Calculated properties

According to GW (G0W0 from PBE), 2H-SnS2 (P-3m1) (-1% uniaxial strain along [1-100]) has a theoretical band gap of 2.0 eV. In experiments on unstrained SnS2 (CdI2 type, berndtite, P-3m1), the band gap is 2.2 eV.
At the GGA-PBEsol level, cubic Na₃SbSe₄ shows a theoretical band gap of 0.7 eV.
According to DFT-LDA, CdSeTeZn (R3m, rhombohedral) (-1.2% biaxial strain in the (10-10) plane) has a theoretical band gap of 0.0 eV.
According to GGA-PBE, LaMg₅Y₄ (P4/mmm, tetragonal) (-0.5% uniaxial strain along [100]) has a theoretical band gap of 0.0 eV.
At the r²SCAN+D3(BJ)-ATM level, Cl₄CuSb (C2/m, monoclinic) shows a theoretical band gap of 0.8 eV.
According to HSEsol, antiperovskite Fe₃NRh (-0.5% biaxial strain in the (001) plane) has a theoretical band gap of 0.0 eV.
According to HSE06@PBE, tetragonal O₃SrZr (I4/mcm, tetragonal) (-0.8% uniaxial strain along [001]) has a theoretical band gap of 5.5 eV.
At the GGA-PBE level, O₂SnSr (R3m, rhombohedral) shows a theoretical band gap of 1.9 eV.